Computed values

r2SCAN gives CoNiIr3In2 (P3) a mean atomic volume of 17 Å³ per atom. r2SCAN predicts that post-aragonite CaCO3 (Pmmn) has a heat of formation of -2.3 eV per atom. In experiments on CaCO3 (R-3c), the formation enthalpy is -1206.9 kJ/mol (298 K).